When the gas-phase ion-pair formation e⁻ + AlMeCl2 → AlMeCl⁺ + Cl⁻ + e⁻ is calculated with PBE0-D3(BJ)//ωB97X-D3(BJ) (remark: not checked against measurements), the minimum energy thermochemically required for the reaction at 0 K is 8.48 eV.

When the dissociation of an isolated InFCl2 molecule into InCl2 and F⁻ upon capture of a free electron is calculated with ωB97M-V//ωB97X-D3(BJ) (remark: not checked against measurements), the minimum energy thermochemically required for the reaction at 0 K is 1.15 eV.